At the LDA level, CrRuCl3Br3 (R3, no. 146) shows a magnetic moment per atom of 0.26 Bohr magnetons per atom. According to LDA, RbInCuN2 (rubidium indium copper nitride) (P-4m2, no. 115) has a magnetic moment per atom of 0.18 Bohr magnetons per atom. At the r2SCAN level, CuZnO2 (copper zinc oxide) (P-4m2, no. 115) shows a magnetic moment per atom of 0.25 Bohr magnetons per atom. According to PBE+U, Sr4IrNiO8 (strontium iridium nickel oxide) (Cmmm, no. 65) has a magnetic moment per atom of 0.00 Bohr magnetons per atom.